First-principles data

AuCu3In (Imma) / PET-MAD-S 1.6 (machine-learned potential) (remark: without LO-TO splitting) / maximum zone-center phonon frequency (no LO-TO splitting) 226 cm⁻¹
Pb$_{3}$S$_{2}$I$_{2}$ (C2/m, no. 12) / DFT (PBEsol) (remark: without LO-TO splitting) / maximum zone-center phonon frequency (no LO-TO splitting) 227 cm⁻¹